First-principles data

Calculations on antifluorite Na<sub>2</sub>O with HSEsol yield a calculated minimum vertical gap between the valence and conduction bands of 3.53 eV, a calculated density of 2.53 g/cm³ and an energy relative to competing phases of -349 meV/atom. Experiment gives it a density of 2.395 g/cm³. With DFT (PBEsol), we obtain for Tm2Zn17 in R-3m a ρ(300 K) of 17.7 μΩ·cm.